F_O defect in a-In-Ga-Zn-O with a cation ratio of In:Ga:Zn = 2:3:1, on a threefold O site with Ga (1.84, 1.87 Å) and In (2.07 Å) neighbors in the defect-free host, Fermi energy at the conduction band edge, with respect to ½F<sub>2</sub> and ½O<sub>2</sub>; HSE06 (relaxed in HSE06) (remark: a learned potential made the glass; not checked against measurements; one site in one model; includes a lasting rearrangement of the glass; the glass itself moved as HSE06 relaxed it); energy of formation for charge state -1 0.83 eV
Mo on Ta's site in amorphous Ta36Si14N50, mean over sites; r2SCAN (remark: not checked against measurements; a learned potential made the glass; the electronic state varies in some hops; only 1 site gave a value; sites were chosen for an easy hop of the host's atom); barrier to jump into a neighbouring Ta vacancy 1.18 eV; E<sub>a</sub>(vacancy hop) − E<sub>a</sub>(Ta self-hop), from barrier difference minus vacancy binding 1.00 eV
niobium in Im-3m, cubic, interstitial hydrogen atom at the 1/2⟨111⟩ screw dislocation, b = 1/2⟨111⟩, ξ ∥ ⟨111⟩, defect repeated periodically every 8.5 Å along the line; r2SCAN on PBEsol geometries (remark: this method missed its lab check in other metals); defect–dislocation interaction energy, with attraction counted as positive 0.02 eV
Cu<sub>3</sub>Au in Pm-3m, cubic, coherent twin boundary with (111) as the twin plane, biaxially compressed by 2% in the plane; LDA on r2SCAN geometries (remark: not checked against measurements); fault energy per unit area 23.0 mJ/m²
rhombohedral lanthanum aluminate in R-3c, rhombohedral, vacancy-vacancy pair (Va<sub>Al</sub>–Va<sub>O</sub>), ground-state structure at each charge state q; r2SCAN (remark: rough, as the host's stress is far from linear; not checked against measurements); relaxation volume ΔV<sub>rel</sub> of the -3 charge state, Fermi energy at the valence band edge 6.5 Å^3; V<sub>rel</sub> (q = -3, E<sub>F</sub> = CBM) 9.3 Å^3; gradient of formation energy against tensile biaxial strain, (001) plane, charge -3, p-type limit (E<sub>F</sub> at VBM) -97 meV/%; dE_f/dε for uniaxial stress ∥ [100] (ε > 0 in tension, q = -3, E<sub>F</sub> = E<sub>VBM</sub>, min. over orientations) -101 meV/%; strain coefficient of the formation energy (tension positive) for uniaxial loading along [100] with free lateral relaxation, most positive over orientations, charge -3, Fermi level at E<sub>V</sub> 19 meV/%
perfect crystal of fcc Cu, strained in tension perpendicular to (210) at 0 K, lateral lattice vectors frozen, shear not allowed, minimal cell and hence no slip, tensile stress > 0; RPBE; normal component of stress at 0% extension 0.0 GPa; normal component of stress at 3% extension 4.4 GPa; normal component of stress at 6% extension 7.9 GPa; normal component of stress at 9% extension 10.8 GPa; normal component of stress at 12% extension 13.0 GPa; normal component of stress at 15% extension 14.5 GPa
titanium aluminide in P4/mmm, tetragonal, Ti lattice sites left vacant at random, 2.9 defects per 100 lattice sites, i.e. 6% of the Ti sublattice; LDA on PBEsol geometries; N(E<sub>F</sub>) 0.93 states/(eV atom)
gas-phase addition of NH<sub>3</sub> to MoOCl<sub>4</sub> to form Mo(NH<sub>2</sub>)(OH)Cl<sub>4</sub>; transition-state theory with Eckart tunneling on ωB97M-V//ωB97X-D3(BJ) (remark: not checked against measurements; may be far slower at low pressure); log₁₀[k<sub>∞</sub>(100 °C)/(cm³ molec⁻¹ s⁻¹)] -35.3; log₁₀[k<sub>∞</sub>(200 °C)/(cm³ molec⁻¹ s⁻¹)] -30.7; log₁₀[k<sub>∞</sub>(300 °C)/(cm³ molec⁻¹ s⁻¹)] -27.7; log₁₀[k<sub>∞</sub>(400 °C)/(cm³ molec⁻¹ s⁻¹)] -25.5
Pca2₁ ZrO<sub>2</sub> with Lu on 3.12% and Nb on 3.12% of the cation sites, mechanically free, single Zr<sub>30</sub>LuNbO<sub>64</sub> SQS, monodomain, long axis as 1, polarization as 3, sign of P taken from the fluorite reference; HSE06 (remark: not checked against measurements); second-order elastic constant C44 88 GPa; second-order elastic constant C55 80 GPa; second-order elastic constant C66 120 GPa
an isolated pair of neutral K and Ag atoms, lowest electronic state found, classical scattering by the repulsive part of the potential, by centre-of-mass energy; scalar-relativistic PBE0 (remark: not checked against measurements); σ<sub>m</sub> at 100 eV 4.08 Å²; σ<sub>m</sub> at 300 eV 2.48 Å²; σ<sub>m</sub> at 1000 eV 1.35 Å²; σ<sub>m</sub> at 3000 eV 0.666 Å²
WCl<sub>4</sub>(AsH<sub>3</sub>)⁺ + O + 2e⁻ channel in electron ionization of gaseous WOCl<sub>4</sub>(AsH<sub>3</sub>); B2GP-PLYP-D3(BJ)//ωB97X-D3(BJ) (remark: not checked against measurements); 0 K thermochemical threshold energy 13.70 eV
amorphous Ga2O3, Ga atom (bonded to 5 O; 3.40 Å from the defect) at interstitial H (charge +1; as a hydroxyl; nearest metals Ga at 2.4 Å, Ga at 2.5 Å, Ga at 2.7 Å, Ga at 3.1 Å and Ga at 3.3 Å); HSE06 on r2SCAN geometries (remark: such values missed their lab check; a learned potential made the glass; includes a lasting rearrangement of the glass); NQCC C_Q for Ga-71 18.2 MHz
hydroxylated monoclinic HfO<sub>2</sub> (-111) facet with 2.3 terminal OH and 2.3 μ-OH groups per nm², C atom (in C3H8HfN; bonded to 3 H and C) of the adsorbed product of the step O-H* + (O)2Hf(NEtMe)2* → (O)3Hf(NEtMe)* + HNEtMe (earlier: Hf(NEtMe)4 binds at O-H and loses NEtMe as HNEtMe, then the grafted group loses NEtMe as HNEtMe to another O-H), surface coverage 0.76 nm⁻²; r2SCAN on r2SCAN+rVV10 geometries (remark: the product may have lower forms); Bader charge on C in the ground state 0.05 e; C Bader charge (core-hole state, incl. hole charge) -1.11 e; Bader electrons gained by the adsorbate upon core-hole creation (overestimates the charge transfer) 0.13
the reaction cyclo[CCCHCHCH]* → CCHCHCHC* on Si-terminated TaSi2(10-12); rev-vdW-DF2; C–C distance at the transition state (breaking bond) 1.98 Å; imaginary frequency of the transition state (magnitude, rigid slab) 325 1/cm; transition-state net Bader charge of the adsorbate -1.90 e; zero-point vibrational energy correction to the forward reaction barrier -0.12 eV
an adlayer of atomic Ti on Si-terminated TiSi(210) (axes b < c < a), 0.97 nm² cell; RPBE//rev-vdW-DF2 (remark: not checked against measurements; lies above a mixture of thinner and denser layers in rev-vdW-DF2); integral formation energy per adsorbate at 4.1 nm⁻², Ti(s) reference 0.68 eV
initially bare Ge(100), with buckled dimers (p(2×2)), after adsorbing 4.7 Br per nm², removal of one surface atom as GeBr(g), 1.28 nm² cell; r2SCAN+rVV10 (remark: not checked against measurements; an upper bound); E<sub>rem</sub>, lowest value among the sites found, any ligands sourced from the surface 4.31 eV
hafnium silicate in I4<sub>1</sub>/amd, tetragonal, hydrogen-hydrogen pair (H<sub>i</sub>–H<sub>i</sub>), charge -1, spin 1/2, about C2 symmetry, nucleus: Si with 2 H at 1.58 Å and 4 O at 1.70 to 1.74 Å, 1.58 Å from the atom with the most spin; HSE06 (remark: this charge is never the stable one; the isotropic part lacks core polarization); isotropic part of the ²⁹Si hyperfine tensor 30.8 MHz; axial component b of the ²⁹Si hyperfine tensor (A∥ = a + 2b) -13.5 MHz
amorphous In-Ga-Zn oxide (In:Ga:Zn = 1:4:1), O vacancy holding two H (charge +1; as H2; the missing O was bonded to 1 In and 2 Ga; nearest metals Ga at 2.1 Å, In at 2.5 Å, Ga at 2.6 Å, Ga at 2.9 Å and Ga at 3.4 Å); HSE06 on r2SCAN geometries (remark: not checked against measurements; a learned potential made the glass; this form is never the stable one in HSE06); root-mean-square width of the entire electron spin resonance spectrum arising from indium, gallium and hydrogen hyperfine interactions 62.8 mT; standard deviation of the full EPR spectrum due to In, Ga and H hyperfine splittings excluding the largest-contributing nucleus 25.4 mT; spin-density participation ratio normalised to a cell of about 170 atoms 0.040
reaction CO* → C* + O* on Mo/Si-terminated tetragonal MoSi2(110); harmonic transition-state theory on optB88-vdW//rev-vdW-DF2 (remark: the same calculation in rev-vdW-DF2 missed its lab check on barriers; a much lower path may exist); lg(k<sub>fwd</sub>/s⁻¹) at 200 °C -5.7; lg(k<sub>fwd</sub>/s⁻¹) at 300 °C -2.7; lg(k<sub>fwd</sub>/s⁻¹) at 400 °C -0.6; log10 of the reverse rate constant in s⁻¹ at 300 °C, per site at unit coverages -5.1; log10 of the reactive sticking probability at 300 °C -1.4
gas-phase dissociative electron attachment e⁻ + InMe(OSiH3) → In(OSiH3)⁻ + CH3; PBE0-D3(BJ)//ωB97X-D3(BJ) (remark: not checked against measurements); 0 K thermochemical threshold energy 0.16 eV
the gas-phase ion-pair formation e⁻ + InMe2(NH3) → InMe2⁻ + NH3⁺ + e⁻; ωB97M-V//ωB97X-D3(BJ) (remark: not checked against measurements); 0 K thermochemical threshold energy 9.39 eV
a-Al<sub>2</sub>O<sub>3</sub> (7.2 OH/nm²), reaction OH* + tBuCOOH → O2CtBu* + H2O (tBuCOOH = pivalic acid), 1.11 nm² of surface per supercell; HSE06-D3(BJ)//r2SCAN+rVV10 (remark: not checked against measurements; one patch of a glass that a learned potential made; other bonds change too; the slab has a lower form); reaction energy from the separated reactants to the separated products -0.28 eV; E<sub>des</sub> of the gaseous product 1.01 eV
amorphous ternary oxide containing indium and gallium in a mole ratio of 2 to 1, O atom (bonded to 3 In and 1 Ga at 1.90 to 2.43 Å), quenched, defect-free, sample ID 1; r2SCAN (remark: such values missed their lab check; a learned potential made the glass); C_Q (e²qQ/h) of ¹⁷O -3.09 MHz; EFG asymmetry parameter η 0.86
Ca<sub>5</sub>Ag<sub>3</sub> in I4/mcm, tetragonal, after r2SCAN structural relaxation; r2SCAN + Boltzmann transport with a constant mean free path (remark: not checked against measurements); transverse ordinary magnetoresistance Δρ/ρ<sub>0</sub> (three-axis mean, B × mean free path = 100 T·nm) 8.0 %; transverse ordinary magnetoresistance Δρ/ρ<sub>0</sub> (three-axis mean, B × mean free path = 1000 T·nm) 130 %; three-axis-averaged longitudinal orbital magnetoresistance at Bλ = 100 T·nm 4.9 %; three-axis-averaged longitudinal orbital magnetoresistance at Bλ = 1000 T·nm 54 %